α-cristobalite SiO2(101) with 4.9 single silanols per nm², band of the Si-O stretch of OH bonded to Hf and Si (one mode per cell) at the reacting site after the step O-H* + HfI4 → O-HfI3* + HI, 1.6 nm² cell / GGA-PBEsol (remark: not checked against measurements; the product may have lower forms; less sure, as it couples to atoms that were held; rough, from few k-points) / sum of the two in-plane components of the infrared intensity per cell 390 km/mol